crystal & symmetry & method & formation energy from the elements [eV per atom] \\
\hline
orthorhombic ZnHgCd$_{2}$Se$_{4}$ & Pmm2 & GGA-PBEsol & -0.5 \\
orthorhombic NiCu$_{2}$Y$_{6}$Mg$_{3}$ & Cmmm & HSE & -0.2 \\
orthorhombic Nb$_{2}$H & C222 & vdW-DF-cx & -0.2 \\
Ge2Sn3Si2C & Amm2 & PET-MAD-S 1.6 (machine-learned potential) & 0.5 \\
monoclinic Al$_{2}$In$_{2}$NP$_{3}$ & C2 & vdW-DF3-opt2 & -0.4 \\
trigonal ZnCuAu & P3m1 & vdW-DF-cx & -0.1 \\
orthorhombic Al$_{4}$ScP$_{3}$Se$_{3}$ & Pmm2 & SCAN+rVV10 & -0.9 \\
orthorhombic Sn$_{4}$In$_{2}$Pd$_{3}$Ni$_{3}$ & Imm2 & r²SCAN+rVV10 & -0.4 \\